Sn3SiO8 (space group Cmmm) (at 5 GPa) was studied in AM05, where its m_e* equals 0.22 m₀.

Within PBE+D4, monoclinic ordered ZnSe₀.₅S₀.₂₅Te₀.₂₅ (space group #6) (+0.75% biaxial strain in the (010) plane) is found to have a m_e* of 0.11 m₀.